Simulation summary

PBEsol gives a (11-20) film of HfSn (about 8 Å thick, with Rh for the outermost Hf) (remark: doubtful) a nearest-neighbour separation between a substitutional atom and the host film of 2.478 Å. PBEsol gives a (010) film of Cd2SnO4 (about 10 Å thick, with Ge for the outermost Cd) (remark: doubtful) a nearest-neighbour separation between a substitutional atom and the host film of 1.998 Å. PBEsol predicts that a (100) film of TiSi (about 10 Å thick, with V for the outermost Si) (remark: doubtful) has a nearest-neighbour separation between a substitutional atom and the host film of 2.046 Å.